| formula | space group | functional | remark | energy of mixing ΔE_mix (reference states: In2Ga4P3As3 and In2Al4P3As3, both in space group P1) [meV per atom] |
|---|---|---|---|---|
| GaAl3In2P3As3 | P1, no. 1 | PBE0 | doubtful: it includes the strain energy of another functional's geometry | 2.886 |